Simulation summary

r2SCAN+rVV10 on r2SCAN geometries run on Ni atom dissolved interstitially in amorphous MgSiO₃, ground-state site in each structural model, averaged over models (remark: not checked against measurements; a learned potential made the glass) finished: transition level above valence band (+2/+1) = 1.69 eV, transition level above valence band (+1/-1) = 3.27 eV
DD-RSH-CAM run on ordered AlSb₀.₁₂₅As₀.₈₇₅ (No. 216), Ir replacing Al (Ir_Al), ordered alloy, 16e site, first shell of 3 As and 1 Sb atoms, mean neighbour distance 2.49 Å (remark: spin-orbit coupling matters here, and is left out; less sure for a partly filled d or f shell) finished: transition level above valence band (+1/0) = 0.67 eV, transition level below conduction band (+1/0) = 1.11 eV, transition level above valence band (0/-1) = 1.32 eV, transition level below conduction band (0/-1) = 0.46 eV
G0W0 from r2SCAN + r2SCAN relaxation energies run on B-Nb₂O₅ (No. 15), Ir replacing Nb (Ir_Nb) (remark: spin-orbit coupling matters here, and is left out; less sure for a partly filled d or f shell; a charge may not be stable; the host's gap is unsure; not converged with the cell's size; not checked against measurements) finished: transition level above valence band (-1/-2) = 2.47 eV
DD-RSH-CAM run on GaAl3P4 (P-43m), Ni on Ga's site, an ordered alloy (remark: less sure for a partly filled d or f shell; this method missed its lab check) finished: transition level above valence band (0/-1) = 0.36 eV, transition level below conduction band (0/-1) = 2.10 eV
HSE06 run on GaInO₄Zn (No. 10), Mg replacing Zn adjacent to a Zn vacancy (Mg_Zn–V_Zn), cation-ordered structure, total magnetic moment 1 μB for q = -1 and 0 μB for q = -2 (remark: one charge is never the lowest (negative U)) finished: transition level above valence band (-1/-2) = 1.13 eV, transition level below conduction band (-1/-2) = 1.89 eV
HISS run on diamond-cubic Ge, substitutional Al adjacent to substitutional N (Al_Ge–N_Ge), total magnetic moment 1 μB for q = -1 and 0 μB for q = -2 (remark: one charge is never the lowest (negative U); this method missed its lab check) finished: transition level above valence band (-1/-2) = 0.74 eV, transition level below conduction band (-1/-2) = 0.32 eV
G0W0 from r2SCAN + r2SCAN relaxation energies run on diamond cubic Si (Fd-3m), Pd on Si's site (remark: less sure for a partly filled d or f shell; not converged with the cell's size; not checked against measurements) finished: transition level above valence band (+1/0) = 0.55 eV; vs measured: Si (Fd-3m): defect level above the valence band = 0.32 eV (single crystal, for Pd, donor)
HSE06 run on zinc-blende AlAs, As vacancy (V_As), total magnetic moment 0 μB for q = +3 and 1 μB for q = +2 (remark: one charge is never the lowest (negative U)) finished: transition level above valence band (+3/+2) = 0.46 eV, transition level below conduction band (+3/+2) = 1.62 eV
r2SCAN with HSE06 band edges run on α-CaF₂, Re replacing Ca (Re_Ca) (remark: spin-orbit coupling matters here, and is left out; less sure for a partly filled d or f shell; an unsure finite-size correction; the carriers may be the host's own; a charge may not be stable; the host's gap may be too narrow) finished: transition level above valence band (+4/+3) = 0.90 eV, transition level below conduction band (+4/+3) = 8.55 eV
r²SCAN run on wurtzite AlN, Si replacing Al adjacent to a N vacancy (Si_Al–V_N), total magnetic moment 0 μB for q = 0 and 1 μB for q = -1 (remark: this method missed its lab check) finished: transition level above valence band (0/-1) = 4.10 eV, transition level below conduction band (0/-1) = 0.81 eV
DD-RSH-CAM run on ordered Ga₀.₈₇₅Al₀.₁₂₅As (No. 216), Hf replacing Al (Hf_Al), alloy with an ordered atomic arrangement (remark: spin-orbit coupling matters here, and is left out; less sure for a partly filled d or f shell; this method missed its lab check) finished: transition level above valence band (+1/0) = 1.37 eV, transition level below conduction band (+1/0) = 0.33 eV
r2SCAN with HSE06 band edges run on rhombohedral LaAlO3 (R-3c), As on La's site (remark: r2SCAN misplaces the host's 4f levels; the host's gap may be too narrow) finished: transition level above valence band (+2/0) = 0.83 eV, transition level below conduction band (+2/0) = 4.48 eV, transition level above valence band (0/-1) = 3.97 eV, transition level below conduction band (0/-1) = 1.35 eV, transition level above valence band (-1/-2) = 4.55 eV, transition level below conduction band (-1/-2) = 0.77 eV